DFT results

Task: estimate the r2SCAN+rVV10 with HSE06 band edges result for the I$\bar{4}$2d CaGeN$_{2}$(001)/Fm$\bar{3}$m BaO(100) interface.
Answer: barrier height for holes going from CaGeN$_{2}$ to BaO 0.872 eV and barrier height for electrons going from BaO to CaGeN$_{2}$ 1.65 eV